Computed values

r²SCAN+rVV10 with HSE06 band edges run on galena (PbS), Ir_Pb, best-case growth conditions for incorporation, μ_Ir = 0 eV and μ_Pb = -0.47 eV with the elemental standard states as zero (remark: a lower state may be missing; the defect may not keep this charge in a larger cell; not checked against measurements) finished: formation energy at the VBM for charge state +3 = 2.00 eV, formation energy at the VBM for charge state +2 = 1.72 eV
r²SCAN with HSE06 band edges run on c-BP, Ti_B, best-case growth conditions for incorporation, μ_Ti = -2.24 eV and μ_B = -0.56 eV with the elemental standard states as zero (remark: not converged with the cell's size; not checked against measurements) finished: formation energy at the VBM for charge state -2 = 10.40 eV